Calculated properties

Nb7Ru (Im-3m) by DFT-PBEsol → lowest optical phonon at the zone centre (negative if imaginary) 106.8 cm⁻¹
hexagonal ordered Si0.5Sn0.5 (P63/mmc) by SCAN → density of states within about 0.2 eV of the Fermi level 0.480 states/eV per atom, mean Fermi velocity 11.05 10⁵ m/s
triclinic UNi2P2O10 (P-1) by HISS → net magnetic moment 0.00 μB per atom
stannite-type Cu2ZnSnS4, +2.25% uniaxial deformation along [110] by DFT-HSE06 → lattice constant a 5.487 Å, lattice constant c 10.78 Å, density 4.497 g/cm³, mean distance to the nearest neighbour 2.344 Å, shortest distance from S to its first shell of neighbours 2.328 Å, longest distance from S to its first shell of neighbours 2.426 Å [lab value: unstrained Cu2ZnSnS4 (kesterite, I-42m): a = 5.427, c = 10.848 Å (powder, X-ray diffraction), density 4.567 g/cm³ (powder, X-ray density, X-ray diffraction)]